Computed values

monoclinic U₄TiO₄Se₄ (space group C2/m, no. 12)
functional: DFT-HSE06
calculated energy gap: 0.17 eV

Ni4AgZn5 (space group P4/mmm)
functional: DFT-r2SCAN
ΔH_f: -0.21 eV/atom

Ag8MnSe6 (space group Pmn21)
functional: DFT-r2SCAN
Ag 4d electron count per atom (filled states): 9.8
E_F-referenced center of mass of the occupied Ag 4d partial DOS: -3.90 eV
Mn 3d electron count per atom (filled states): 5.4
E_F-referenced center of mass of the occupied Mn 3d partial DOS: -3.01 eV
Se 4p electron count per atom (filled states): 4.8
E_F-referenced center of mass of the occupied Se 4p partial DOS: -2.96 eV

monoclinic BaAlCl₅ (space group C2/c, no. 15)
functional: r2SCAN+rVV10
electron DOS mass m_de: 0.51 m_0
effective conduction band density of states (300 K): 9.2e+18 per cm³
spacing of the two lowest CBs: 0.78 eV
hole effective mass m_h*: 11 m_0
density-of-states mass m_d* for holes: 15 m_0
N_v at 300 K: 1.5e+21 per cm³

Zr6ZnN (space group P-1)
functional: DFT-r2SCAN
Zr 4d partial density of states at the Fermi level per eV per Zr atom: 0.84
Zn 3d partial density of states at the Fermi level per eV per Zn atom: 0.018
N 2p partial density of states at the Fermi level per eV per N atom: 0.066

trigonal HgMnTeO₆ (space group P312, no. 149)
functional: r2SCAN+U
Te 5p electron count per atom (filled states): 1.2
centre of gravity of the occupied Te 5p states with respect to the top of the valence band: -5.53 eV
O 2p electron count per atom (filled states): 5.0
centre of gravity of the occupied O 2p states with respect to the top of the valence band: -2.86 eV

YFeSi3 (space group I4mm)
functional: DFT-r2SCAN
colour parameter L*: 79
CIELAB red-green coordinate a*: 1
b* (CIELAB color): 4
CIELAB chroma C*: 4

LiNpCl6 (space group C2/m)
functional: r2SCAN+rVV10
magnetic moment: 0.00 μB/atom

monoclinic Gd₃ONSe₂ (space group C2/m, no. 12)
functional: DFT-r2SCAN
N 2p electron count per atom (filled states): 4.0
centre of gravity of the occupied N 2p states with respect to the top of the valence band: -1.07 eV
Se 4p electron count per atom (filled states): 4.7
centre of gravity of the occupied Se 4p states with respect to the top of the valence band: -1.72 eV

monoclinic Y₆Ag₃Al (space group P2₁/m, no. 11)
functional: DFT-r2SCAN
Y 4d partial density of states at the Fermi level per eV per Y atom: 0.92
Ag 4d partial density of states at the Fermi level per eV per Ag atom: 0.052
Al 3p partial density of states at the Fermi level per eV per Al atom: 0.30

Ca5PdAu4 (space group P4/mmm)
functional: DFT-r2SCAN
modulus of rigidity (G): 23.5 GPa
Young's modulus (Y): 62.0 GPa
negative ratio of transverse to axial strain: 0.32
ρ_calc: 7.88 g/cm^3
hydrostatic bulk modulus: 56.6 GPa
universal anisotropy index A^U: 0.06

tetragonal Ni₁₂SnSb₃ (space group P4/mmm, no. 123)
functional: DFT-r2SCAN
optical absorption per unit volume of a small spherical particle in water between 400 and 700 nm: 21 μm²/μm³
optical absorption per unit volume of a small spherical particle in water between 700 and 1350 nm: 3.1 μm²/μm³

infinite-layer SrCuO2 (space group P4/mmm)
functional: DFT-r2SCAN
B/G ratio: 1.68
longitudinal sound velocity: 6.23 km/s
transverse sound velocity: 3.59 km/s
average acoustic velocity: 3.98 km/s
Debye temperature (Θ_D): 502 K
minimum lattice thermal conductivity κ_min: 1.3 W m⁻¹ K⁻¹

monoclinic Rb₃U₂NpS₆ (space group C2/m, no. 12)
functional: r2SCAN+rVV10
degree of transport spin polarisation: 100 %

Sr2AgN (space group R-3m)
functional: r2SCAN+rVV10
B/G ratio: 1.84
longitudinal sound velocity: 3.79 km/s
transverse sound velocity: 2.13 km/s
average acoustic velocity: 2.37 km/s
Debye temperature (Θ_D): 243 K
minimum lattice thermal conductivity κ_min: 0.53 W m⁻¹ K⁻¹

monoclinic La₆GeSi₂Br₃ (space group C2/m, no. 12)
functional: r2SCAN+rVV10
(ρλ)_max (worst transport axis): 33.3 ×10⁻¹⁶ Ω m²

tetragonal AgGaSnTe₄ (space group I4̄, no. 82), 119Sn Mössbauer effect
functional: r2SCAN+rVV10
tin isomer shift referenced to SnO₂ or CaSnO₃: 1.92 mm/s
Sn quadrupole splitting: 0.09 mm/s
EFG V_zz (Sn): -1.13 ×10²¹ V/m²
Sn quadrupolar asymmetry parameter η_Q: 0.00

Nb12AuSn3 (space group Pmmm)
functional: DFT-r2SCAN
g(E_F): 1.27 per eV per atom

BiB2O4F (space group P32)
functional: DFT-r2SCAN
EFG V_zz (Bi): -30.8 ×10²¹ V/m²
Bi quadrupolar asymmetry parameter η_Q: 0.42
modulus of the bismuth nuclear quadrupole coupling e²Qq/h: 314 MHz
position of the highest-frequency peak in the bismuth NQR spectrum: 51.6 MHz
EFG V_zz (F): 14.3 ×10²¹ V/m²
F quadrupolar asymmetry parameter η_Q: 0.09

ST12 Ge
functional: DFT-r2SCAN
modulus of rigidity (G): 54.7 GPa
Young's modulus (Y): 127 GPa
negative ratio of transverse to axial strain: 0.16
ρ_calc: 5.77 g/cm^3
hydrostatic bulk modulus: 61.3 GPa
universal anisotropy index A^U: 0.30
experimental value: density 5.88 g/cm³ (γ, tP12, metastable, decompressed from high pressure), bulk modulus 76 GPa (Ge-III, st12, pressure derivative fixed at 5, compression); Ge (Fd-3m): shear modulus 54.6 GPa, Young's modulus 128 GPa, Poisson's ratio 0.279

orthorhombic C₉H₇NS (space group P2₁2₁2₁, no. 19)
functional: r2SCAN+rVV10
E_above_hull: 215 meV per atom
cohesive energy: 5.16 eV/atom
ρ_calc: 1.43 g/cm^3

monoclinic Li₆Gd(BO₃)₃ (space group P2₁/c, no. 14)
functional: r2SCAN shifted to the HSE06 gap
direct absorption onset at α = 1 μm⁻¹: 6.67 eV
calculated absorption onset relative to the band gap: 0.22 eV
direct absorption onset at α = 10 μm⁻¹: 8.28 eV
linear absorption coefficient (direct transitions, 589 nm): 0.00 per μm
maximum theoretical PV efficiency for a 0.5-micrometer-thick absorber (direct absorption only): 0.0 %

SrP4 (space group P21/c)
functional: r2SCAN+rVV10 shifted to the HSE06 gap
refractive index at 589 nm in a direction 24° from the a axis: 2.78
n(589 nm) at 16° from c: 3.41
index of refraction for b-polarized light (589 nm): 3.58

Ca12Ag6Al (space group Im-3)
functional: DFT-r2SCAN
bare plasma frequency ω_pl: 2.29 eV
root-mean-square Fermi velocity: 2.88 ×10⁵ m/s
resistivity–mean free path product (ρλ): 29.5 ×10⁻¹⁶ Ω m²